DFT results

SiO2(101) (α-cristobalite, 4.9 single silanols/nm²), band of the O-H stretch of weakly hydrogen-bonded OH bonded to Si (one mode per cell) at the reacting site before the step O-HfCl3* + tBuOH → O-HfCl2(OtBu)* + HCl (earlier: HfCl4 binds at O-H and loses Cl as HCl), 1.6 nm² supercell by r²SCAN+rVV10 (remark: such values missed their lab check in r2SCAN+rVV10) → harmonic vibrational wavenumber ν̃ 3783 1/cm, harmonic wavenumber after deuteration (H → D) 2756 1/cm